Simulation summary

[Slack's formula on r2SCAN's elastic constants] Cu₂ZnGeS₄ (P4̄2c): lattice thermal conductivity at 300 K by Slack's formula = 3.1 W/(m K)
[Slack's formula on r2SCAN+rVV10's elastic constants] La₃SbSe₃ (C2): lattice thermal conductivity at 300 K by Slack's formula = 3.9 W/(m K)
[Slack's formula on r2SCAN's elastic constants] NaLiSb2O4 (P-1): lattice thermal conductivity at 300 K by Slack's formula = 1.9 W/(m K)
[Slack's formula on r2SCAN+rVV10's elastic constants] Rb₂TaAgPo₄ (C2): lattice thermal conductivity at 300 K by Slack's formula = 0.2 W/(m K)
[Slack's formula on r2SCAN's elastic constants] half-Heusler TaRhSn: lattice thermal conductivity at 300 K by Slack's formula = 16.6 W/(m K)
[Slack's formula on r2SCAN+rVV10's elastic constants] CuGaSiSe₄ (I4̄): lattice thermal conductivity at 300 K by Slack's formula = 6.3 W/(m K)
[Slack's formula on r2SCAN's elastic constants] Zn2TcO4 (Imm2): lattice thermal conductivity at 300 K by Slack's formula = 3.7 W/(m K)
[Slack's formula on r2SCAN+rVV10's elastic constants] CsPbSb (Imm2): lattice thermal conductivity at 300 K by Slack's formula = 1.1 W/(m K)
[Slack's formula on PBEsol's elastic constants] Tl₃TaSe₄ (I4̄3m): lattice thermal conductivity at 300 K by Slack's formula = 0.1 W/(m K)